First-principles data

Formula, Case, Method, Remark, Result
an O vacancy with added N near the interface of amorphous SiO2 on amorphous InGaZnO4, 6.4 Å into the amorphous InGaZnO4 from interface 1, r²SCAN, one site in one model; the glass itself may hold the carrier; includes a wider rearrangement of the stack; an unsure charge correction; the same calculation in HSE06 missed its lab check, "Et − Ev (+4/-1), a-InGaZnO₄ 1.21 eV"
V_O near the a-Al₂O₃/a-InGaZnO₄ interface, "within non-crystalline InGaZnO₄, 2.4 Å from interface no. 1", TASK, one site in one model; the glass itself may hold the carrier; a nearby site is lower; a lower state of another sort isn't counted; a lower structure may be missing; the same calculation in HSE06 missed its lab check, "Et − Ev (+2/0), a-InGaZnO₄ 1.87 eV"